Computed values

When an H atom (neighbours In at 1.73 Å (which has 4 O); nearest O at 2.50 and 2.82 Å) at an O vacancy holding two H (charge 0; as two H on metals; the missing O was bonded to 1 In, 1 Ga and 1 Zn; nearest metals Zn at 2.1 Å, In at 2.1 Å, Zn at 2.7 Å, Ga at 3.0 Å and Ga at 3.1 Å) in amorphous InGaZnO₄ cooled from the melt at 3 K/ps is calculated with DFT (r2SCAN) (remark: such values missed their lab check, which had only other elements; a learned potential made the glass), the nuclear quadrupole coupling constant C_Q of ²H is 0.059 MHz and the ηQ is 0.02.